DFT results

formula & symmetry & system & functional & result \\
\hline
trigonal As2PBr & No. 156 & - & LDA & electronic DOS in a window of about ±0.4 eV centered on the Fermi energy 0.338 states/eV per atom \\
cubic caesium cadmium fluoride & No. 221 & on the lattice of CsPbF3 & GGA-PBE & computed band-gap energy 3.02 eV \\